{"compound": "Sc/Si-terminated ScSi(010) (axes c < a < b) with adsorbed cyclo[CH(SiCl)CHCHCHCH]", "method": "rev-vdW-DF2", "remark": "some starts fell apart, so it may be short-lived", "shortest bond from adsorbate C to surface Sc [Å]": 2.58, "shortest bond from adsorbate H to surface Sc [Å]": 2.23}